Simulation summary

crystal & symmetry & case & theory & remark & result \\
\hline
orthorhombic Au-Ag-Cu compound Au$_{2}$Ag$_{3}$Cu$_{2}$ & Cmmm & - & PBEsol & - & electronic DOS in a window of about ±0.2 eV centered on the Fermi energy 0.290 states/eV per atom; Hill-averaged shear modulus G$_{H}$ 40.67 GPa; VRH-averaged elastic modulus E 111.4 GPa; Poisson's ratio (Voigt–Reuss–Hill average) 0.369; isotropic aggregate V$_{P}$ 3.874 km s⁻¹; isotropic aggregate V$_{S}$ 1.762 km s⁻¹ \\
GdRu4Sn6 & I-42m & (100) surface, 10.2 Å film & HISS & - & electronic DOS in a window of about ±0.2 eV centered on the Fermi energy 0.306 states/eV per atom; DOS spin polarization near E$_{F}$ 14.86 %; largest atomic spin magnetic moment 7.146 μB \\
tetragonal Sc-Cu-Ga compound Sc$_{2}$CuGa$_{2}$ & P4/mbm & (100) face, 9.7 Å thick film & HSE12s & - & electronic DOS in a window of about ±0.2 eV centered on the Fermi energy 0.558 states/eV per atom \\
tetragonal Sc$_{4}$Ge$_{2}$O & I4/mmm & (100) face, 4.1 Å thick film & LDA & - & electronic DOS in a window of about ±0.2 eV centered on the Fermi energy 1.615 states/eV per atom \\
WRuNiSi3 & R3m & (11-20) surface, 5.8 Å film & r2SCAN+rVV10 & - & electronic DOS in a window of about ±0.2 eV centered on the Fermi energy 0.598 states/eV per atom \\
Mg-Nb-Co compound MgNbCo$_{2}$ & - & (110) film, approximately 9 Å thick & HSE06 & - & electronic DOS in a window of about ±0.2 eV centered on the Fermi energy 0.438 states/eV per atom; DOS spin polarization near E$_{F}$ -9.43 %; largest atomic spin magnetic moment 1.647 μB \\
tetragonal GdPtSi (gadolinium platinum silicide) & I4$_{1}$md & (110) face, 4.3 Å thick film & HSE06 & - & electronic DOS in a window of about ±0.2 eV centered on the Fermi energy 0.508 states/eV per atom; DOS spin polarization near E$_{F}$ 56.75 %; largest atomic spin magnetic moment 7.192 μB \\
orthorhombic Ti$_{5}$WGe$_{2}$Si$_{2}$ & Cmmm & - & rev-vdW-DF2 & - & electronic DOS in a window of about ±0.2 eV centered on the Fermi energy 0.773 states/eV per atom \\
rhombohedral SrNbO$_{3}$ (strontium niobium oxide) & R-3c & (11-20) face, 8.5 Å thick film & HSE06 & - & electronic DOS in a window of about ±0.2 eV centered on the Fermi energy 0.290 states/eV per atom \\
tetragonal La-Pd-In compound La$_{2}$Pd$_{2}$In & P4/mbm & (100) face, 3.9 Å thick film & HSE06 & doubtful & electronic DOS in a window of about ±0.2 eV centered on the Fermi energy 0.570 states/eV per atom \\
AuAg8 & I4/mmm & (110) surface, 12.2 Å film & PBEsol & - & electronic DOS in a window of about ±0.2 eV centered on the Fermi energy 0.309 states/eV per atom \\
orthorhombic Au-Ag compound AuAg$_{3}$ & Cmcm & (110) face, 9.9 Å thick film & rMS-RPBEl & - & electronic DOS in a window of about ±0.2 eV centered on the Fermi energy 0.247 states/eV per atom \\
TaMoN & P4/nmm & (110) surface, 6.5 Å film & PBEsol & - & electronic DOS in a window of about ±0.2 eV centered on the Fermi energy 0.548 states/eV per atom \\
rhombohedral Hf$_{2}$GaN (hafnium gallium nitride) & R-3m & (11-20) face, 9.5 Å thick film & mBEEF & - & electronic DOS in a window of about ±0.2 eV centered on the Fermi energy 0.385 states/eV per atom \\
Ti$_{3}$V$_{2}$C$_{5}$ (titanium vanadium carbide) & - & (010) film, ca. 8 Å thick, outermost titanium exchanged for zirconium & r²SCAN & - & electronic DOS in a window of about ±0.2 eV centered on the Fermi energy 0.248 states/eV per atom \\
tetragonal Mg-Sc-Zn compound Mg$_{4}$ScZn$_{5}$ & P4/mmm & (101) face, 12.8 Å thick film & LDA & doubtful & electronic DOS in a window of about ±0.2 eV centered on the Fermi energy 0.499 states/eV per atom \\
MgZr2Mo & P4/mmm & (110) surface, 4.8 Å film & LDA & - & electronic DOS in a window of about ±0.2 eV centered on the Fermi energy 1.009 states/eV per atom \\
tetragonal Ni-Al compound NiAl$_{5}$ & P4/mmm & (110) face, 5.9 Å thick film & r2SCAN+rVV10 & doubtful & electronic DOS in a window of about ±0.2 eV centered on the Fermi energy 0.439 states/eV per atom \\
tetragonal V-Ni-Al compound VNi$_{2}$Al & P4/mmm & (110) face, 9.3 Å thick film & PBEsol & - & electronic DOS in a window of about ±0.2 eV centered on the Fermi energy 0.837 states/eV per atom \\
hexagonal La-Pd-Sn compound LaPdSn & P-62m & - & rev-vdW-DF2 & - & electronic DOS in a window of about ±0.2 eV centered on the Fermi energy 0.318 states/eV per atom \\
Ag-Cu compound Ag$_{4}$Cu & - & (0001) film, ~11 Å slab cut parallel to {111} of the cubic parent structure, with Au occupying the outermost Ag sites & LDA & - & electronic DOS in a window of about ±0.2 eV centered on the Fermi energy 0.294 states/eV per atom \\
tetragonal YRuSb$_{2}$ (yttrium ruthenium antimonide) & P4/nmm & (101) face, 11.8 Å thick film & PBEsol & - & electronic DOS in a window of about ±0.2 eV centered on the Fermi energy 0.542 states/eV per atom \\
Ir2Ni & - & (001) film, about 12 Å thick ({110} on the underlying cubic axes), with Cu for the outermost Ir & PBEsol & - & electronic DOS in a window of about ±0.2 eV centered on the Fermi energy 1.243 states/eV per atom \\
tetragonal HfTaC$_{2}$ (hafnium tantalum carbide) & P4/nmm & (100) face, 4.8 Å thick film & PBEsol & - & electronic DOS in a window of about ±0.2 eV centered on the Fermi energy 0.474 states/eV per atom \\
trigonal Ni-Al compound NiAl & P3m1 & (11-20) face, 8.2 Å thick film & r²SCAN & - & electronic DOS in a window of about ±0.2 eV centered on the Fermi energy 0.704 states/eV per atom \\
hexagonal Ba-Mg-Cu compound BaMgCu$_{2}$ & P6$_{3}$/mmc & - & r2SCAN+rVV10+SOC & - & electronic DOS in a window of about ±0.2 eV centered on the Fermi energy 0.560 states/eV per atom \\
tetragonal Ta-Nb-Mn compound Ta$_{3}$Nb$_{4}$Mn & P4/mmm & - & r²SCAN & doubtful: the cells may be in different spin or electronic states, so their differences needn't come from the stated change & electronic DOS in a window of about ±0.2 eV centered on the Fermi energy 1.044 states/eV per atom \\
Ca3MgIn & Cmcm & - & HSE12s & - & electronic DOS in a window of about ±0.2 eV centered on the Fermi energy 0.441 states/eV per atom \\
tetragonal La-Ga-Al compound La$_{5}$Ga$_{4}$Al & P4/mmm & (101) face, 10.9 Å thick film & HSE06 & - & electronic DOS in a window of about ±0.2 eV centered on the Fermi energy 0.603 states/eV per atom \\
triclinic Sr-Ca-Rh compound SrCa$_{3}$Rh & P-1 & - & HSE06 & - & electronic DOS in a window of about ±0.2 eV centered on the Fermi energy 0.517 states/eV per atom \\
monoclinic Fe-Pt-Ni compound FePt$_{2}$Ni$_{8}$ & C2/m & (100) face, 6.2 Å thick film & HISS & doubtful: the cells may be in different spin or electronic states, so their differences needn't come from the stated change & electronic DOS in a window of about ±0.2 eV centered on the Fermi energy 0.214 states/eV per atom; DOS spin polarization near E$_{F}$ -2.11 %; largest atomic spin magnetic moment 3.433 μB \\
cubic UAs (uranium arsenide) & Pm-3m & (110) face, 9.8 Å thick film & LDA & - & electronic DOS in a window of about ±0.2 eV centered on the Fermi energy 2.841 states/eV per atom; DOS spin polarization near E$_{F}$ 79.09 %; largest atomic spin magnetic moment 2.378 μB \\